r2SCAN run on Ni2NbB2 (#12) finished: formation energy = -0.41 eV/atom
r2SCAN run on SnV2C MAX phase finished: formation energy = -0.39 eV/atom
r2SCAN run on scandium niobate (#12) finished: formation energy = -3.34 eV/atom
r2SCAN+rVV10 run on Al2BiSe4 (#126) finished: formation energy = -0.85 eV/atom
r2SCAN run on Cd4ZnSe5 (I-4) finished: formation energy = -0.78 eV/atom
r2SCAN run on Ni7Mn3Ge2 (#139) finished: formation energy = -0.26 eV/atom
r2SCAN run on dizirconium silicide (#140) finished: formation energy = -0.83 eV/atom; vs lab value: formation enthalpy = -210 kJ/mol (298 K)
r2SCAN+rVV10 run on Sn2Be2As3P (#5) finished: formation energy = -0.26 eV/atom
r2SCAN run on CuAu-I-type platinum manganese finished: formation energy = -0.76 eV/atom
HSE06 run on BST50 (#107) finished: formation energy = -3.24 eV/atom
r2SCAN run on Al2Ta3N (#213) finished: formation energy = -0.72 eV/atom
r2SCAN run on BaAg2SnSe4 (Ama2) finished: formation energy = -0.87 eV/atom
r2SCAN+rVV10 run on Zn2Ni3Ca (#191) finished: formation energy = -0.24 eV/atom
r2SCAN+D4 run on vanadium(V) oxide (#12) finished: formation energy = -2.50 eV/atom; vs lab value: V2O5 (Pmmn): formation enthalpy = -373 kcal/mol, or -2.31 eV/atom (298 K)
HSE06 run on Mg8ZnN6 (P63/mcm) finished: formation energy = -0.65 eV/atom
r2SCAN run on NaCa2OsO6 (P21/c) finished: formation energy = -2.18 eV/atom